Formula & Symmetry & Method & Smallest distance between the centers of two waveguides for 633 nm light [nm] \\
\hline
BaTiO3 & Amm2 & MPB, on r²SCAN with the gap of HSE06 & 857 \\
Ag1 O1 Te1 Y1 & No. 129 & MPB, on r²SCAN with the gap of HSE06 & 536 \\
TiGeO3 & R3m & MPB, on r²SCAN+rVV10 with the gap of HSE06 & 690 \\
La1 N3 Nb2 O3 Sr1 & No. 1 & MPB, on r²SCAN with the gap of HSE06 & 592 \\
Au2 O4 Zn1 & No. 141 & MPB, on r²SCAN with the gap of HSE06 & 720 \\
lithium niobite (LiNbO2) & - & MPB, on r²SCAN+rVV10 with the gap of HSE06 & 452 \\
Ag1 Ca1 F1 Te1 & No. 129 & MPB, on r²SCAN with the gap of HSE06 & 623 \\
BaAgTeF & P4/nmm & MPB, on r²SCAN with the gap of HSE06 & 671 \\